DFT results

Compound & Symmetry & System & experiment & Functional & Remark & Result \\
\hline
BrCl3LiNa3 & R3m & - & - & PBE & doubtful & harmonic mean of the directional hole effective masses 2.899 m0 \\
CoMgO6Ti2 & R3 & - & - & PBE & doubtful & harmonic mean of the directional hole effective masses 6.629 m0 \\
AlSb & - & - & hole mass = 0.39 m_e & PBE+D3(BJ) & - & harmonic mean of the directional hole effective masses 0.180 m0 \\
ordered GeS0.5Se0.5 & P2_1/m & 2D slab, 3L & - & LDA & - & harmonic mean of the directional hole effective masses 0.705 m0 \\
Cs2PtCl5F & I4mm & - & - & PBEsol & doubtful & harmonic mean of the directional hole effective masses 3.247 m0 \\
CrSiTe3 & R-3 & 2D slab, 2L & - & vdW-DF-cx & - & harmonic mean of the directional hole effective masses 0.239 m0; max. atomic spin moment ms 3.106 Bohr magnetons \\
LaSi2NbO8 & I-4m2 & - & - & PBE & doubtful & harmonic mean of the directional hole effective masses 1.357 m0 \\
InO3Sc & R-3 & - & - & LDA & - & harmonic mean of the directional hole effective masses 1.758 m0 \\
ordered Sn0.5Ge0.5O & - & 2D slab & - & PBEsol & - & harmonic mean of the directional hole effective masses 1.341 m0 \\
CdCl2 & R-3m & - & - & LDA & doubtful & harmonic mean of the directional hole effective masses 1.244 m0 \\
ordered In0.5Al0.5As & Cm & - & - & r2SCAN & - & harmonic mean of the directional hole effective masses 0.210 m0 \\
ordered SnS1.5Se0.5 & Cm & 2D slab, 1-layer & - & r²SCAN+D3(BJ) & doubtful & harmonic mean of the directional hole effective masses 0.473 m0 \\
ordered K2Se0.5Te0.5 & R-3m & - & - & PBEsol+D3(BJ) & doubtful & harmonic mean of the directional hole effective masses 2.428 m0 \\
Nb2O16SbTaY4 & C2 & - & - & PBE & doubtful & harmonic mean of the directional hole effective masses 4.001 m0 \\
GeO16PbSi4Sn2 & Cm & - & - & PBE & - & harmonic mean of the directional hole effective masses 1.572 m0 \\
Ge2SeSnTe2 & P1 & - & - & PBEsol & doubtful: the gap is so narrow that the bands may be inverted & harmonic mean of the directional hole effective masses 0.084 m0 \\
Al4As3GaSb2 & R3m & - & - & LDA & doubtful: the gap is so narrow that the bands may be inverted & harmonic mean of the directional hole effective masses 0.122 m0 \\
As3NSi3 & P6_3/m & - & - & r2SCAN & - & harmonic mean of the directional hole effective masses 0.351 m0 \\
Mo2S3Se3W & Cm & - & - & PBE & - & harmonic mean of the directional hole effective masses 0.809 m0 \\
ClH8I3Li4O4 & Pm & - & - & PBEsol & - & harmonic mean of the directional hole effective masses 0.668 m0 \\
Ag3Li4NaS4 & P-43m & - & - & PBE & - & harmonic mean of the directional hole effective masses 0.477 m0; isotropic shear modulus μ (Hill approximation) 17.22 GPa; polycrystalline Young's modulus (Hill) 46.05 GPa; maximum phonon frequency at Γ (simulation cell) 319.5 1/cm; energy of mixing ΔE_mix (reference states: NaLiS and AgLiS, both in space group F-43m) 2.042 meV atom⁻¹; Poisson's ratio (Voigt–Reuss–Hill average) 0.337 \\
B4N3P & P-43m & - & - & GFN1-xTB (tight binding) & - & harmonic mean of the directional hole effective masses 0.557 m0; isotropic shear modulus μ (Hill approximation) 240.7 GPa; polycrystalline Young's modulus (Hill) 566.7 GPa; maximum phonon frequency at Γ (simulation cell) 1081 1/cm; energy of mixing ΔE_mix (reference states: BN and BP, both in space group F-43m) 416.8 meV atom⁻¹ \\
Al5As2PSb2 & Cm & - & - & PBE & - & harmonic mean of the directional hole effective masses 0.349 m0 \\
C8GeSi4Sn3 & R3m & - & - & PBEsol+D3 & - & harmonic mean of the directional hole effective masses 0.449 m0 \\
Al3As3GaN & Cm & - & - & rev-vdW-DF2 & - & harmonic mean of the directional hole effective masses 0.216 m0 \\
Hf3ZrSn4S16 & P2/m & - & - & PBEsol & - & harmonic mean of the directional hole effective masses 0.336 m0; energy of mixing ΔE_mix (reference states: ZrSnS4 and HfSnS4, both in space group Imma) 0.101 meV atom⁻¹ \\
Mg4Na4PSb3 & Cm & - & - & AM05 & - & harmonic mean of the directional hole effective masses 0.260 m0 \\
BiSbSeTe2 & R3m & - & - & PBE+D3(BJ) & doubtful: the gap is so narrow that the bands may be inverted & harmonic mean of the directional hole effective masses 0.088 m0 \\
ordered GeTe0.625Se0.375 & - & 2D slab & - & LDA & - & harmonic mean of the directional hole effective masses 0.120 m0; mixing energy relative to isostructural GeTe and GeSe sheets 9.329 meV atom⁻¹ \\
rhombohedral S2W & - & 2D slab, 2L & - & PBEsol+D3(BJ)-ATM+SOC & - & harmonic mean of the directional hole effective masses 0.756 m0 \\
GeHfO6Zn2 & R3 & - & - & mBJ & - & harmonic mean of the directional hole effective masses 3.506 m0 \\
Sn9Pb3O16 & C222 & - & - & optB86b-vdW & - & harmonic mean of the directional hole effective masses 0.885 m0 \\